{"formula": "Zr-Rh-Al compound ZrRh₄Al₃", "sg": "R-3m", "xc": "r²SCAN", "interband contribution to ε2 at 0.5 eV": 35, "interband contribution to ε2 at 0.75 eV": 24, "interband contribution to ε2 at 1 eV": 20, "interband contribution to ε2 at 1.25 eV": 18, "interband contribution to ε2 at 1.5 eV": 16, "interband contribution to ε2 at 2 eV": 18}
{"formula": "Ba₂Pt₄Ga₃Sb (barium platinum gallium antimonide)", "sg": "P-4m2", "xc": "r²SCAN", "interband contribution to ε2 at 0.5 eV": 65, "interband contribution to ε2 at 0.75 eV": 42, "interband contribution to ε2 at 1 eV": 30, "interband contribution to ε2 at 1.25 eV": 26, "interband contribution to ε2 at 1.5 eV": 28, "interband contribution to ε2 at 2 eV": 16}